Simulation summary

Pca2_1 ZrO2 (011) slab in vacuum (8 cation layers), polarized along c, with F⁻ and H⁺ adsorbed on the positive and negative surfaces respectively, each at a coverage of 1 per 38 Å² / r2SCAN+rVV10 (remark: not checked against measurements; the bare film is only metastable) / ΔE_rxn per pair of charges added to the faces (clean-slab reference, HF consumed, exothermic if negative) -3.418 eV